First-principles data

When Y incorporated on the C sublattice in 3C-SiC (1×10²⁰ cm⁻³ defects in the +3 charge state, Y displaced from the lattice site on relaxation, without phonon–carrier scattering) is calculated with HSE06 (partly with r²SCAN force constants) + T-matrix and Boltzmann transport (remark: the same calculation in r2SCAN missed its lab check on dopants that give free carriers; the defect's scattering is probably a little low; may not be converged in the phonon mesh; from a small supercell, whose images affect the defect strongly), the thermal conductivity (lattice part, 200 K) is 168 W/mK, the thermal conductivity (lattice part, 400 K) is 117 W/mK and the thermal conductivity (lattice part, 600 K) is 93.0 W/mK.

When Sn incorporated on the Ga sublattice in rhombohedral zinc indium gallium oxide ZnInGaO4 [R3m] (ordered approximant, 1e20 defects/cc, each with charge +1, excl. free-carrier scattering, directional avg.) is calculated with PBEsol (partly with r²SCAN force constants) + T-matrix and Boltzmann transport (remark: the same calculation in r2SCAN missed its lab check on dopants that give free carriers; the defect's scattering is probably a little low; the real, disordered material conducts heat much less well), the thermal conductivity (lattice part, 200 K) is 36.7 W/mK, the thermal conductivity (lattice part, 400 K) is 15.4 W/mK and the thermal conductivity (lattice part, 600 K) is 9.68 W/mK.

When Ru on C's site in C [Fd-3m] (neutral, 1e20 defects/cm³) is calculated with PBEsol (partly with r²SCAN force constants) + T-matrix and Boltzmann transport (remark: the same calculation in r2SCAN missed its lab check; from a small supercell, whose images affect the defect strongly), the thermal conductivity (lattice part, 200 K) is 736 W/mK, the thermal conductivity (lattice part, 400 K) is 495 W/mK and the thermal conductivity (lattice part, 600 K) is 433 W/mK.

When Sn on P's site in zinc-blende InP [F-43m] (charge -1, no free-carrier scattering, 1e20 defects/cm³) is calculated with HSE06 (partly with r²SCAN force constants) + T-matrix and Boltzmann transport (remark: the same calculation in r2SCAN missed its lab check on dopants that give free carriers; the defect's scattering is probably a little low), the thermal conductivity (lattice part, 200 K) is 40.1 W/mK, the thermal conductivity (lattice part, 400 K) is 22.0 W/mK and the thermal conductivity (lattice part, 600 K) is 15.2 W/mK.

When Au at a substitutional site in Si-I (1×10²⁰ cm⁻³ of defects in the +1 charge state, neglecting phonon-carrier scattering) is calculated with PBEsol (partly with r²SCAN force constants) + T-matrix and Boltzmann transport (remark: the same calculation in r2SCAN missed its lab check on dopants that give free carriers; rough, as its electronic state depends on the k-points; the force constants are rough; sensitive to a small gap between the defect's levels), the thermal conductivity (lattice part, 200 K) is 30.6 W/mK, the thermal conductivity (lattice part, 400 K) is 22.9 W/mK and the thermal conductivity (lattice part, 600 K) is 18.1 W/mK.

We ran HSE06 (partly with r²SCAN force constants) + T-matrix and Boltzmann transport on Fe incorporated on the Ge sublattice in zinc-blende Ge0.5Si0.5 (ordered host, 1×10²⁰ defects per cm³ in charge state 0) (remark: the same calculation in r2SCAN missed its lab check; from a small supercell, whose images affect the defect strongly; the real, disordered material conducts heat much less well) and found that its thermal conductivity (lattice part, 200 K) is 116 W/mK, its thermal conductivity (lattice part, 400 K) is 65.5 W/mK and its thermal conductivity (lattice part, 600 K) is 47.0 W/mK.

We ran r²SCAN + T-matrix and Boltzmann transport on Li on Sn's site in rutile SnO2 [P42/mnm] (charge -3, no free-carrier scattering, 1e20 defects/cm³, averaged over directions) (remark: this method missed its lab check on dopants that give free carriers; the defect's scattering is probably a little low) and found that its thermal conductivity (lattice part, 200 K) is 43.0 W/mK, its thermal conductivity (lattice part, 400 K) is 23.6 W/mK and its thermal conductivity (lattice part, 600 K) is 16.5 W/mK.

We ran r²SCAN + T-matrix and Boltzmann transport on F incorporated on the As sublattice in zinc-blende GaAs (1×10²⁰ cm⁻³ defects in the +2 charge state, F displaced from the lattice site on relaxation, without phonon–carrier scattering) (remark: this method missed its lab check on dopants that give free carriers; the defect's scattering is probably a little low) and found that its thermal conductivity (lattice part, 200 K) is 22.8 W/mK, its thermal conductivity (lattice part, 400 K) is 14.4 W/mK and its thermal conductivity (lattice part, 600 K) is 10.7 W/mK.